Computed values

Calculations on F2 on hydroxylated α-quartz SiO2(0001) with 9.7 geminal (Q2) silanols per nm² (molecularly adsorbed at 0.70 per nm²) with r2SCAN+rVV10 (remark: this method missed its lab check; at best metastable, as a reacted form is lower in r2SCAN+rVV10) yield an electronic adsorption energy ΔE_ads, exothermic negative of -0.19 eV.

Calculations on propane adsorbed on hydroxylated α-Al2O3(0001), with 15.3 bridging OH per nm² (molecularly adsorbed at 0.73 per nm²) with r2SCAN+rVV10 (remark: not checked against measurements) yield an electronic adsorption energy ΔE_ads, exothermic negative of -0.34 eV.

With r2SCAN+rVV10 in VASP, we obtain for Hf(NEtMe)4 adsorbed on Si(111), with one CH3 on each top Si atom (coverage 0.65 per nm², intact) (remark: not checked against measurements) an electronic adsorption energy ΔE_ads, exothermic negative of -0.67 eV.

Calculations on TiCl4 on the chlorinated monoclinic HfO2 (-111) surface (Cl: 2.3 terminal, 6.9 bridging per nm²) (molecularly adsorbed at 0.76 per nm²) with RPA+rSE@PBEsol//r2SCAN+rVV10 (remark: not checked against measurements) yield an electronic adsorption energy ΔE_ads, exothermic negative of -0.39 eV.